DFT results

monoclinic Cu$_2$ZnSiTeS$_3$ in #8; strained cells' stresses (r2SCAN); P-wave modulus (AMSET input): 122 GPa
tetragonal BaSiP$_2$ in #122, temperature: 600, bands: hse06, carriers: holes, doping: 19; strained cells' stresses (r2SCAN); P-wave modulus (AMSET input): 100 GPa
calcite-type scandium borate in #167, temperature: 300, carriers: electrons, doping: 19; DFT (r2SCAN); P-wave modulus (AMSET input): 293 GPa
cubic La$_2$CdO$_4$ in #227; strained cells' stresses (r2SCAN); P-wave modulus (AMSET input): 149 GPa